Computed values

Mn22NiC6 (Fm-3m) / DFT (r2SCAN) / mean Bader basin volume (Mn) 10.7 Å³ / mean Bader basin volume (Ni) 12.0 Å³ / mean Bader basin volume (C) 9.7 Å³